[r2SCAN+rVV10] Ti3S4Te2 (P-3m1): electronic DOS in a window of about ±0.2 eV centered on the Fermi energy = 0.351 states/eV per atom
[DFT (PBEsol)] intermetallic Nb3Pt (Pm-3n), lattice fixed to that of Hf3Pt: electronic DOS in a window of about ±0.2 eV centered on the Fermi energy = 1.456 states/eV per atom